Calculated properties

- gadolinium niobate in C2/c, +2% [010] uniaxial strain, lateral dimensions fixed: PBE0 highest spin moment of any atom 6.941 μ_B
- LaIrSbO₆ in P312: HSE12s highest spin moment of any atom 0.802 μ_B
- NiC₂N₂SeS in Cm, parallel spin configuration: LDA+U highest spin moment of any atom 1.389 μ_B
- Cr₂Br₇Cl in Cm, lattice parameters set to Mo₂Br₇Cl values: HSE highest spin moment of any atom 3.006 μ_B
- EuFCl in P4/nmm, +1% uniaxial strain along [001]: HSE highest spin moment of any atom 6.726 μ_B
- SrNiF₄ in Cmcm: r²SCAN highest spin moment of any atom 1.779 μ_B
- vanadyl difluoride in Imm2, +−+− spin arrangement: HSE06+D3(BJ) highest spin moment of any atom 1.091 μ_B, total energy difference ΔE relative to the FM-initialised state -0.215 meV per V atom
- CrHfF₆ in I4/mmm, ferromagnetic order: r²SCAN highest spin moment of any atom 3.761 μ_B
- americium dioxide in I4₁/amd: HSE highest spin moment of any atom 5.202 μ_B
- CrPt₃ in P6₃/mmc, 90° magnetic spiral: GGA-PBEsol highest spin moment of any atom 2.515 μ_B [observed: CrPt3 (Pm-3m): ordered moment 2.22 μB (for Cr, 300 K, ordered alloy)]
- V₂Zr₂Se₇Te in Pm, lattice parameters set to Hf₂Zr₂Se₇Te values: HSE06+D3(BJ) highest spin moment of any atom 1.805 μ_B
- CuGaO2 in Pm: HSE highest spin moment of any atom 0.019 μ_B
- Fe₃GaIn₂ in P4/mmm: HSE highest spin moment of any atom 2.876 μ_B
- VCuTe₂ in P2₁/m, +−+− spin arrangement: LDA highest spin moment of any atom 1.181 μ_B, total energy difference ΔE relative to the FM-initialised state 16.49 meV per V atom
- Eu₂H₃Cl in P3̄m1, (0001) plane strained biaxially by +1.6%: GGA-PBEsol highest spin moment of any atom 6.660 μ_B, strain-induced change in total energy 2.628 meV atom⁻¹, mean biaxial stress (tension positive) 1.739 GPa
- Cs₂NiF₄ in I4/mmm: PBEsol+SOC highest spin moment of any atom 1.570 μ_B, maximum absolute m_orb over all atomic sites 0.179 μ_B
- V₂FeCu₅ in P4̄m2: PBEsol+SOC highest spin moment of any atom 1.519 μ_B, maximum absolute m_orb over all atomic sites 0.030 μ_B
- GdAu2Li in Fm-3m: r²SCAN highest spin moment of any atom 7.199 μ_B
- eriochalcite (H₄CuO₂Cl₂), pressurized to 7.5 GPa: r2SCAN+rVV10 highest spin moment of any atom 0.663 μ_B
- Cd2CrAl3O8 in R-3m: PBEsol0 highest spin moment of any atom 2.900 μ_B
- C₁₆H₂₈CuN₂O₂ in C2/c: Hartree-Fock highest spin moment of any atom 0.930 μ_B
- Fe₂BiSbO₈ in Immm: GGA-PBEsol highest spin moment of any atom 1.798 μ_B, electronic density of states near the Fermi level (within about 0.4 eV) 0.421 states/eV per atom
- neptunium triiodide in P6₃/m: r²SCAN highest spin moment of any atom 3.915 μ_B
- Ti₇In₄ in R3̄m, +0.5% strain applied along the [0001] axis: GGA-PBEsol (remark: doubtful) highest spin moment of any atom 0.255 μ_B
- KMoOsO6 in P-31m: HSE (remark: doubtful: a missing or small moment may come from starting with too little spin, or none) highest spin moment of any atom 0.011 μ_B
- C8H32B6CrO2 in P21/c, at 3 GPa: rVV10 (remark: not the ground state; doubtful: the cell isn't fully relaxed) highest spin moment of any atom 1.647 μ_B
- CrRuP in Pnma, pressurized to 7.5 GPa: GGA-PBEsol highest spin moment of any atom 2.177 μ_B
- MgV2O5 in Cmcm, +2.25% shear strain between [001] and [100]: HSE highest spin moment of any atom 1.030 μ_B
- BaTaCoO₆ in P312: LDA highest spin moment of any atom 1.251 μ_B
- Ca2VO4 in I-42d, spins alternating (001) planes: GGA-PBEsol highest spin moment of any atom 0.824 μ_B, median energy of optical excitations 6.375 eV, energy relative to the ferromagnetically initialized configuration 1.77 meV per V atom
- CaFeCl5 in C2/c: GGA-PBEsol (remark: not the ground state) highest spin moment of any atom 3.848 μ_B
- Ba2Al3FeO8 in P3: HISS highest spin moment of any atom 3.999 μ_B